r²SCAN gives the strontium copper oxide Sr2Cu2O5 (Pbam) a dν/dP of the highest-wavenumber mode of 6.1 cm-1/GPa, a γi of the highest-frequency mode of 1.29, a lowest mode gamma of vibrations at 50 cm-1 or higher of 0.68 and a bulk modulus of elasticity of 123 GPa.
r²SCAN gives the lithium ruthenium fluoride Li2RuF6 (P42/mnm) (at a temperature of 300 K) a frequency at which the normalised accumulated lattice thermal conductivity reaches 50% of 70 cm⁻¹ and a frequency at which the normalised accumulated lattice thermal conductivity reaches 90% of 222 cm⁻¹.